* trigonal SbVS₄ (P3m1): PBEsol net spin moment 0.18 μ_B/atom
* Na2Mn3NbO8 (R-3m): PBEsol (remark: not the ground state) net spin moment 0.84 μ_B/atom
* CoNi6Al (P4/mmm): PBE net spin moment 0.56 μ_B/atom
* monoclinic Na₂IrO₃ (sodium iridate) (C2/m), +2.25% uniaxial strain along [100], other dimensions held: PBE net spin moment 0.17 μ_B/atom